DFT results

r2SCAN predicts that hexagonal Ir3PbBi2 (P6/mmm, #191) has a volume of 22 Å³/atom.